First-principles data

Formula	Symmetry	System	Functional	Electron affinity [eV]
AgAuS4(110) surface	P2/c	S-terminated, with S beneath, from the bulk band edges	DFT (r2SCAN)	4.99
Sr2Ca2As2O	I4/mmm	(116) surface, ending in half a plane of Ca over As, from the bulk band edges	r2SCAN+rVV10	1.87
Be2Sn2As3P(001) surface	C2	Sn-terminated, with As beneath, from the bulk band edges	hybrid DFT (HSE06)	3.87
Na2UF6(10-10) surface	P-3	terminated by half a layer of Na, with 2 F beneath, from the bulk band edges	r2SCAN+U	3.11